Mg2Hg2S2SeTe (Cm) was studied in PBEsol+D3(BJ) (remark: doubtful), where its m_h* (harmonic average over directions) equals 0.484 m₀.

In5AlP6 (P3m1, No. 156) was studied in r2SCAN+SOC, where its m_h* (harmonic average over directions) equals 0.275 m₀.

GaNbF6 (Fm-3m, No. 225) was studied in r2SCAN, where its m_h* (harmonic average over directions) equals 0.980 m₀.

Within PBEsol, Cs3Rb3Zn2HgTe3 (Imm2, No. 44) (remark: doubtful) is found to have a m_h* (harmonic average over directions) of 1.291 m₀.

KNaCdO2 (C2/m, No. 12) was studied in PBEsol (remark: doubtful), where its m_h* (harmonic average over directions) equals 0.971 m₀.

BSbO4 (F-43m) was studied in MS0 (remark: doubtful), where its m_h* (harmonic average over directions) equals 2.479 m₀.

La5YMo2O12 (P1, No. 1) was studied in r2SCAN (remark: not the ground state; doubtful), where its m_h* (harmonic average over directions) equals 4.092 m₀.

ordered Cd0.2Zn0.8S0.4Se0.6 (R3m, No. 160) was studied in r2SCAN, where its m_h* (harmonic average over directions) equals 0.322 m₀.

Within LMBJ, Sr2TeH2 (I4/mmm) is found to have a m_h* (harmonic average over directions) of 0.708 m₀.

Within SCAN, ordered K0.75Rb0.25MgBi (I4mm, No. 107) (remark: doubtful) is found to have a m_h* (harmonic average over directions) of 0.429 m₀.

Within TM, KRhTe2 (R-3m) (remark: doubtful) is found to have a m_h* (harmonic average over directions) of 0.596 m₀.

Within PBEsol, InCdBiBr2Cl4 (C2, No. 5) is found to have a m_h* (harmonic average over directions) of 0.736 m₀, a Hill shear modulus of 5.33 GPa, a Young's modulus (Voigt–Reuss–Hill average) of 14.49 GPa, a maximum zone-centre vibrational frequency of the computational cell of 223.1 cm⁻¹, an energy of mixing ΔE_mix (reference states: InCdBiCl6 and InCdBiBr6, both in space group P312) of 0.647 meV/atom and an isotropic Poisson ratio (VRH) of 0.358.

Within r2SCAN+rVV10, HfPtTi2S8 (P3m1, No. 156) is found to have a m_h* (harmonic average over directions) of 1.337 m₀.

Within r2SCAN, K2CdFCl3 (Immm) (remark: doubtful) is found to have a m_h* (harmonic average over directions) of 1.018 m₀.

Mg4CdZnS6 (P2/m, No. 10) was studied in r2SCAN, where its m_h* (harmonic average over directions) equals 0.797 m₀.

Al4B2N4AsP (Cm) was studied in PBEsol, where its m_h* (harmonic average over directions) equals 0.394 m₀, its Hill shear modulus equals 98.68 GPa, its Young's modulus (Voigt–Reuss–Hill average) equals 249.2 GPa, its isotropic Poisson ratio (VRH) equals 0.263 and its empirically estimated Vickers hardness equals 14.90 GPa.

Within r2SCAN+D3(BJ), Mg2Al2S2Se3 (P-3m1) is found to have a m_h* (harmonic average over directions) of 0.586 m₀.

Within optB86b-vdW, RbLiCdO2 (P3m1) is found to have a m_h* (harmonic average over directions) of 0.997 m₀.

Within LAK, RbHgBiBr6 (P312, No. 149) (remark: doubtful) is found to have a m_h* (harmonic average over directions) of 6.961 m₀.

Within r2SCAN, ordered Cd0.5Hg0.5S0.25Se0.75 (Pm, No. 6) (remark: doubtful: the gap is so narrow that the bands may be inverted) is found to have a m_h* (harmonic average over directions) of 0.118 m₀.

ordered AlAs0.4Sb0.6 (R3m, No. 160) was studied in PBEsol, where its m_h* (harmonic average over directions) equals 0.214 m₀.

Na6OPo2 (P-3m1, No. 164) was studied in rev-vdW-DF2, where its m_h* (harmonic average over directions) equals 0.919 m₀.

LaSeCl (F-43m) was studied in PBEsol+SOC (remark: doubtful), where its m_h* (harmonic average over directions) equals 0.867 m₀.

ordered In0.25Al0.75Sb0.25As0.75 (P3m1, No. 156) was studied in PBEsol, where its m_h* (harmonic average over directions) equals 0.179 m₀, its Hill shear modulus equals 31.48 GPa, its Young's modulus (Voigt–Reuss–Hill average) equals 80.74 GPa, its elastic tensor component C11 equals 107.1 GPa and its elastic tensor component C12 equals 42.89 GPa.

KN3 (P4/mmm, No. 123) was studied in r2SCAN, where its m_h* (harmonic average over directions) equals 2.002 m₀.

Within AM05, TaCoSi (F-43m, No. 216) (remark: doubtful) is found to have a m_h* (harmonic average over directions) of 0.671 m₀.

Within r2SCAN+D3(BJ)-ATM, RaHfO3 (Pm-3m, No. 221) (remark: doubtful) is found to have a m_h* (harmonic average over directions) of 1.374 m₀.

Within vdW-DF-cx, Ge2TiF8 (C2/m) is found to have a m_h* (harmonic average over directions) of 1.195 m₀.

Within r2SCAN, PbHg2MgTe4 (I-4, No. 82) is found to have a m_h* (harmonic average over directions) of 0.796 m₀.

CsAcSeS (P2/m) was studied in PBEsol (remark: doubtful), where its m_h* (harmonic average over directions) equals 0.615 m₀.

Within r2SCAN+D3(BJ)+SOC, LiAlSiSe4 (I-4, No. 82) is found to have a m_h* (harmonic average over directions) of 0.571 m₀.

MgHgZn2Te2Se2 (C2) was studied in r2SCAN+D4, where its m_h* (harmonic average over directions) equals 0.300 m₀.